First-principles data

MnNa3O6V2 (P-1, #2) was studied in r²SCAN, where its theoretical E_CBM − E_VBM over the mesh k-points only (may exceed the true Eg, taken as 0 if below 0.1 eV) equals 0.47 eV.